First-principles data

Compound & Space group & Case & experimental value & Theory & Remark & Calculated electronic band gap [eV] \\
\hline
ZnS (zinc(II) sulfide) & P3m1 & biaxially strained by +2% in the (11-20) plane & unstrained ZnS (phase not stated): band gap 3.54 eV (300 K, direct) & r²SCAN+rVV10 & - & 2.46 \\
BiSAt & P21/m & uniaxial [100] strain of +1.5% & - & BEEF-vdW & - & 1.51 \\
MgLaCuP2 & P3m1 & biaxially strained by -1.6% in the (11-20) plane & - & DFT-HSE06 & - & 1.11 \\
IrCoZnGa & F-43m & - & - & DFT-HSE06 & - & 0.00 \\
Na3LiTe2 & P-4m2 & - & - & DFT-HSE06 & - & 3.07 \\
Mo10AlSn & C2/m & - & - & DFT-HSE06 & - & 0.00 \\
V5RhAl2 & P-4m2 & - & - & HISS & - & 0.00 \\
NiAuSn & I4/mmm & uniaxial [100] strain of +0.75% & - & HISS+SOC & - & 0.00 \\
Cu2CdSiS2Se2 & Fmm2 & under 1 GPa pressure & - & DSH & - & 2.41 \\
AuI (aurous iodide) & C2/m & - & - & DD-RSH-CAM & - & 2.65 \\
HgAl4Sb4S & R3m & - & - & DFT-HSE06 & - & 1.00 \\
Al4PAs3 & Pmm2 & uniaxial [001] strain of -3% & - & evGW@r²SCAN & - & 2.02 \\
MgAl2Se4 & Cccm & - & - & BLYP & - & 0.99 \\
InGa2AlP4 & Pm & - & - & vdW-DF2 & - & 0.59 \\
CsH2As & Amm2 & - & - & DFT-HSE06 & - & 2.28 \\
Na2TeI6 & P-31m & - & - & DD-RSH-CAM & - & 3.29 \\
Mg4IrAuIn2 & P-6m2 & - & - & DFT (LDA) & - & 0.00 \\
Ru4CuAl5 & P4/mmm & - & - & DFT-HSE06 & - & 0.00 \\
AgIrS2 & R-3m & - & - & r²SCAN0 & - & 2.73 \\
CuGaC4P4 & P-43m & - & - & GAM & - & 2.95 \\
PtPd2 & Cmcm & - & - & DFT-HSE06 & - & 0.00 \\
CdHgZn2Te2Se2 & P2 & - & - & vdW-DF3-opt1 & doubtful: the gap is so narrow that the bands may be crossed or inverted & 0.11 \\
Rb2AgAlBr6 & Fm-3m & - & - & PBEsol+D3(BJ) & - & 1.08 \\
B2NP & I-42d & - & - & DFT-r2SCAN & - & 2.71 \\